Simulation summary

Task: estimate the r2SCAN result for Al2BN2As (P3m1) (on the lattice of Al2BN2P).
Answer: density of electronic states g(E) within roughly 0.4 eV on either side of the Fermi level 0.137 states/eV per atom